First-principles data

At the r2SCAN level, orthorhombic CrNiS2Cl in Pnma shows a magnetic moment of 0.2 μB/atom.